Computed values

r2SCAN gives Hf2NbIn (Cmmm) a lattice parameter a of 4.980 angstrom, a b of 4.973 angstrom, a lattice parameter c of 6.747 angstrom, a mass per unit volume of 11.22 g/cm3, a mean nearest-neighbour (NN) spacing of 2.971 angstrom and an average nearest-neighbor distance around Nb (CN = 8) of 2.937 angstrom.

r2SCAN gives cubic MgHfNiZn (F-43m) (keeping the MgHfPtZn lattice) a min. optical phonon freq. at Γ (imag. as negative) of 89.14 cm^-1.

r2SCAN predicts that hexagonal antiperovskite Ba₃NBi has a volume of 34.4 A^3/atom.

SevenNet-l3i5 (machine-learned potential) gives monoclinic Rb₅InC₂O₆F₂ (Pm) (remark: without LO-TO splitting) a top zone-centre optical mode of 1440 cm^-1.